When the etch reaction MgCl2(s) + Hdmae(g) → MgCl(dmae)(g) + HCl(g) (dmae = 2-dimethylaminoethoxide) of periodic bulk crystal of MgCl<sub>2</sub> (R-3m) is calculated with RPBE//r²SCAN+rVV10 (remark: only r2SCAN+rVV10 has a lab check's verdict), the overall reaction energy per atom removed is 1.70 eV.